Computed values

When LaCuAl4Ge2 (space group R-3m) is calculated with r²SCAN, the mean interband ε2 from 800 to 2500 nm is 17.